DFT results

We ran DFT (r2SCAN) on TaNbWOs (space group F-43m) and found that its bulk modulus B is 277 GPa.
When CsBa2ReO6 (space group P21/c) is calculated with DFT (r2SCAN), the mean atomic volume is 17 Å3/atom.
When the (0001) surface of KLiNb2O4 (space group R-3m) is calculated with DFT (r2SCAN), the IP is 2.7 eV.
We ran DFT (r2SCAN) on Ni9Zn2Ga6Al (space group P6/mmm) and found that its mean atomic volume is 14 Å3/atom.
We ran r²SCAN+rVV10 on Sr2Mg3Se5 (space group P2/m) and found that its net spin moment is 0.0 Bohr magnetons per atom.
We ran hybrid DFT (HSE06) on CaBiSbO6 (space group P312) and found that its calculated direct band gap is 3.54 eV and its bandgap calculated with spin–orbit coupling (SOC) is 3.28 eV.
When SrZn12 (space group I4/mmm) is calculated with DFT (r2SCAN), the mean atomic volume is 16 Å3/atom.
We ran rev-vdW-DF2 on In3RhS6 (space group Fdd2) and found that its formation energy from the elements is -0.6 eV atom⁻¹.
We ran DFT (r2SCAN) on Fe5Ga2Sb2 (space group P4_2/m) and found that its net spin moment is 1.4 Bohr magnetons per atom.
We ran DFT (r2SCAN) on ThPd3 (space group P6_3/mmc) and found that its volumetric mass density is 12.34 g/cc, its E_hull (compound itself excluded from the hull) is 9 meV/atom, its atomisation energy per atom is 5.50 eV atom⁻¹ and its DOS at the Fermi level is 0.30 per eV per atom.
When Ca2MgHg3O6 (space group P63/mcm) is calculated with DFT (r2SCAN), the Wulff-averaged surface energy is 0.70 J m⁻², the flatness of the Wulff polyhedron is 1, the elongation of the Wulff polyhedron is 3, the sphericity of the Wulff shape is 0.81 and the 5 nm particle formation energy is -1.726 eV atom⁻¹.
When BaLaPt4 (space group F-43m) (face: (1 0 0)) is calculated with r²SCAN, with faces that a learned potential relaxed and DFT didn't, the formation energy of a 5 nm nanoparticle from MLIP-relaxed slabs (no DFT relaxation) is -0.754 eV atom⁻¹.
When Hf9PdZn3Pb (space group Cmcm) is calculated with DFT (r2SCAN), the volumetric mass density is 12.28 g/cc, the E_hull (compound itself excluded from the hull) is 25 meV/atom, the atomisation energy per atom is 5.15 eV atom⁻¹ and the DOS at the Fermi level is 0.63 per eV per atom.
We ran DFT (r2SCAN) on Ca3RuO (space group Pm-3m) and found that its G is 42 GPa and its E is 101 GPa.
We ran r²SCAN+D4 on the (213) surface of YCuI4 (space group P4/nbm) and found that its γ_surf is 0.1 J m⁻².
When Ag7V8O24 (space group P2) is calculated with DFT (r2SCAN) (remark: the magnetic order is undecided), the net spin moment is 0.0 Bohr magnetons per atom.
When Th3Pd20Ge6 (space group Fm-3m) is calculated with DFT-PBEsol, the mean atomic volume is 16 Å3/atom.
When In8Ga23IrO48 (space group P1) is calculated with hybrid DFT (HSE06), the calculated electronic band gap is 1.8 eV.
We ran r²SCAN+U on CuV2O5 (space group P-1) and found that its G is 37 GPa and its E is 99 GPa.
When Co3IrSb4S4 (space group R3) is calculated with DFT (r2SCAN), the volumetric mass density is 7.96 g/cc, the E_hull (compound itself excluded from the hull) is 52 meV/atom and the atomisation energy per atom is 4.01 eV atom⁻¹.
When Na4Li2PtAs4 (space group P4/mnc) is calculated with r²SCAN+rVV10, the mean atomic volume is 18 Å3/atom.
When Ca3TeO6 (space group R3) is calculated with DFT (r2SCAN), the formation energy from the elements is -2.6 eV atom⁻¹.
When the (21-30) surface of B82-Zr2Al (space group P63/mmc) is calculated with DFT (r2SCAN), the work function Φ is 3.8 eV.
Experimentally, La2O3 (C-form, Ia-3) has an optical gap of 5.6 eV (film, onset of strong absorption, UV absorption edge). When hexagonal La2O3 (space group P-3m1) is calculated with r²SCAN+rVV10, the calculated direct band gap is 4.29 eV.
We ran DFT (r2SCAN) on Pt5Sn2 (space group P4/mmm) and found that its volumetric mass density is 16.37 g/cc, its E_hull (compound itself excluded from the hull) is 34 meV/atom, its atomisation energy per atom is 5.35 eV atom⁻¹ and its DOS at the Fermi level is 0.18 per eV per atom.
When Li4PtAg4Sn3 (space group P3m1) is calculated with DFT (r2SCAN), the volumetric mass density is 8.08 g/cc, the E_hull (compound itself excluded from the hull) is 32 meV/atom, the atomisation energy per atom is 3.11 eV atom⁻¹ and the DOS at the Fermi level is 0.26 per eV per atom.
Experimentally, B2O3 (phase not stated) has a formation enthalpy of -1273.5 kJ/mol, or -2.6398 eV/atom (298.15 K). When B2O3 (space group R-3) is calculated with optB86b-vdW, the formation energy from the elements is -2.4 eV atom⁻¹.
When Mn2In2O7 (space group Fd-3m) is calculated with r²SCAN+U, the G is 110 GPa and the E is 282 GPa.
When CdZnS2 (space group P-4m2) is calculated with hybrid DFT (HSE06), the mean atomic volume is 23 Å3/atom.
When Li2Cu2HgZnSnSiS8 (space group P2) is calculated with DFT (r2SCAN), the net spin moment is 0.0 Bohr magnetons per atom.
When Sr11Sb4Te5 (space group Cc) is calculated with r²SCANh, the formation energy from the elements is -1.6 eV atom⁻¹.
When YPa3N6 (space group Ia-3) is calculated with hybrid DFT (HSE06), the calculated direct band gap is 2.57 eV and the bandgap calculated with spin–orbit coupling (SOC) is 2.08 eV.